{"formula": "cubic In2O3", "case": "manganese on the indium site, charge +1, spin 3/2, on the In site with 6 O at a mean 2.18 Å, about S6 symmetry, nucleus: In with 6 O at 2.12 to 2.28 Å, 3.31 Å from the atom with the most spin, mean of 6 alike", "xc": "DD-PBE0 on HSE06 geometries", "CQ(¹¹⁵In) [MHz]": 153, "net unpaired spin inside the atomic Voronoi polyhedron [electrons]": 0.006}
{"formula": "ZnGaInO4", "sg": "P2/m", "case": "complex formed by nitrogen on the oxygen site and antisite zinc on the gallium sublattice, Ga and Zn ordered in rows, charge +3, spin 1/2, on the O site with 1 Ga and 3 In at a mean 2.15 Å, about C1 symmetry, nucleus: In with 6 O at 2.12 to 2.32 Å, 3.07 Å from the atom with the most spin", "xc": "DD-PBE0 on HSE06 geometries", "CQ(¹¹⁵In) [MHz]": 185, "net unpaired spin inside the atomic Voronoi polyhedron [electrons]": 0.003}